Simulation summary

| Compound | Case | Theory | Remark | top of the ALD temperature window over a 50 to 400 °C sweep [°C] |
|---|---|---|---|---|
| Ru(acac)3–O3–H2 thermal ALD process for Ru on Ru(10-15) | doses: 10 Pa for 2 s then 100 Pa for 10 s then 100 Pa for 10 s, with 5 s purges, acac: acetylacetonate | a mean-field microkinetic model on RPBE//rev-vdW-DF2 (worse than guessing on published processes) | this model missed its lab check; every site acts as a step edge in the model; the precursor already loosens a ligand as it lands; the model has no sink for the precursor's carbon, so any that stays limits growth; no sign that the precursor is stable | 200 |